Calculations on tetragonal Li2AgAsS4 (I-42m, tetragonal) with WC (remark: doubtful: it includes the strain energy of another functional's geometry) yield an energy of formation of -0.58 eV/atom.
Calculations on delafossite copper gallium oxide (R-3m, rhombohedral) with SevenNet-0 (machine-learned potential) yield an energy of formation of -1.36 eV/atom.
With r²SCAN, we obtain for tetragonal intermetallic Ta3Au2 (I4/mmm, tetragonal) an energy of formation of -0.17 eV/atom.
With SevenNet-l3i5 (machine-learned potential), we obtain for KICl2 (C2/c) an energy of formation of -1.17 eV/atom.
With r2SCAN+SOC, we obtain for Ba3Au4Cu2 (C2/m) (remark: doubtful: it includes the strain energy of another functional's geometry) an energy of formation of -0.59 eV/atom.
With GGA-PBEsol, we obtain for BaSrPdGa (R3m) an energy of formation of -0.51 eV/atom.
Calculations on orthorhombic barium cadmium phosphide Ba2CdP2 (Cmc2_1, orthorhombic) with GAM (remark: doubtful: it includes the strain energy of another functional's geometry) yield an energy of formation of -0.50 eV/atom.
Calculations on monoclinic ZnCd3Ge2Pb2As8 (C2, monoclinic) with AM05 (remark: doubtful: it includes the strain energy of another functional's geometry) yield an energy of formation of 0.00 eV/atom.
Calculations on Zr5Te6 (P-3m1) with r²SCAN yield an energy of formation of -1.04 eV/atom.
Calculations on cubic ZrPt3 with PET-MAD-S 1.6 (machine-learned potential) yield an energy of formation of -1.10 eV/atom. When ZrPt3 (P63/mmc) is measured, the formation enthalpy is -552 kJ/mol (298 K).
Calculations on monoclinic Nb4Se3S5 (Cm, monoclinic) with r2SCAN+rVV10 yield an energy of formation of -1.15 eV/atom.
With AM05, we obtain for cubic intermetallic BaSrCd4 (F-43m, cubic) (remark: doubtful: it includes the strain energy of another functional's geometry) an energy of formation of -0.28 eV/atom.
With HSE, we obtain for rhombohedral intermetallic Ti7Ni6 (R-3m, rhombohedral) (remark: doubtful: it includes the strain energy of another functional's geometry) an energy of formation of -0.27 eV/atom.
Calculations on Hf3Ni2Si4 (C2/m) with r2SCAN-L (remark: doubtful: it includes the strain energy of another functional's geometry) yield an energy of formation of -0.70 eV/atom.
With DFT-LDA, we obtain for triclinic hafnium palladium sulfide Hf2PdS6 (P-1, triclinic) (remark: doubtful: it includes the strain energy of another functional's geometry) an energy of formation of -1.17 eV/atom.
Calculations on monoclinic lithium gold phosphide LiAuP2 (C2/m, monoclinic) with GGA-PBEsol yield an energy of formation of -0.33 eV/atom.
With DFT-LDA, we obtain for an atomically thin sheet of rhombohedral NiSeS (R-3m, rhombohedral) (1 layer) (remark: doubtful: it includes the strain energy of another functional's geometry) an energy of formation of -0.32 eV/atom.
Calculations on Pb4Sb2O (I4mm) with LAK (remark: doubtful: it includes the strain energy of another functional's geometry) yield an energy of formation of -0.30 eV/atom.
With HSE06+D3(BJ), we obtain for trigonal hafnium titanium telluride HfTi2Te6 (P-31m, trigonal) (remark: doubtful: it includes the strain energy of another functional's geometry) an energy of formation of -0.84 eV/atom.
With MACE-MPA-0 (machine-learned potential), we obtain for tetragonal intermetallic Co2PtAl3 (P4/mmm, tetragonal) (remark: doubtful: it relaxed to a cell whose proportions differ from the given one's by over 8%) an energy of formation of -0.71 eV/atom.
With MACE-MPA-0 (machine-learned potential), we obtain for tetragonal intermetallic Fe4Al3 (I4/mmm, tetragonal) an energy of formation of -0.22 eV/atom.
With HSE, we obtain for tetragonal copper indium diselenide (CuInSe2) (I-42m, tetragonal) an energy of formation of -0.52 eV/atom. Experimentally, CuInSe2 (I-42d) has a formation enthalpy of -200 kJ/mol.
Calculations on Si2S3 (R-3) with r2SCAN+rVV10 yield an energy of formation of -0.33 eV/atom.
With optB88-vdW, we obtain for orthorhombic SnGeSc4Te8 (C222, orthorhombic) an energy of formation of -0.89 eV/atom.
Calculations on CaRuCoAs2 (I-4m2) with GGA-PBEsol yield an energy of formation of -0.62 eV/atom.
With optPBE-vdW, we obtain for monoclinic intermetallic Y2IrNi (P2_1/m, monoclinic) (remark: doubtful: it includes the strain energy of another functional's geometry) an energy of formation of -0.73 eV/atom.
With PET-OMat-S (machine-learned potential), we obtain for orthorhombic intermetallic Ca2IrRhZn4 (Amm2, orthorhombic) an energy of formation of -0.39 eV/atom.
Calculations on La4Pd2Ag5 (P2/m) with r2SCAN+SOC (remark: doubtful: it includes the strain energy of another functional's geometry) yield an energy of formation of -0.43 eV/atom.
Calculations on orthorhombic intermetallic NbRh5 (Cmmm, orthorhombic) with PET-OMAD-S (machine-learned potential) yield an energy of formation of -0.34 eV/atom.
Calculations on tetragonal iron aluminum silicide Fe4Al3Si (P4/mmm, tetragonal) with TM (remark: doubtful: it includes the strain energy of another functional's geometry) yield an energy of formation of -0.42 eV/atom.
Calculations on tetragonal beryllium zinc telluride BeZn3Te4 (I-42m, tetragonal) with SevenNet-0+D3(BJ) (machine-learned potential) yield an energy of formation of -0.37 eV/atom.
With WC, we obtain for BiInS3 (Pnma) (remark: doubtful: it includes the strain energy of another functional's geometry) an energy of formation of -0.48 eV/atom.